Computed values

Compound; Case; Method; Ga-N distance at the transition state (a bond that the reaction forms) [Å]; C-In distance at the transition state (a bond that the reaction forms) [Å]; Ga-C distance at the transition state (a bond that the reaction breaks) [Å]; Lower bound on the transition state's imaginary frequency [cm-1]
clean InN(000-1) 2x2, In adatom model; "reaction Ga(C2H5)3(g) → Ga(C2H5)2* + C2H5* (dissociative adsorption; Ga(C2H5)2 goes to the N rest atom and C2H5 to the In adatom) at an adatom and the nearest rest atom (bare In and bare N), 1.30 nm² slab cell"; r2SCAN+rVV10; 1.95; 2.52; 2.19; 226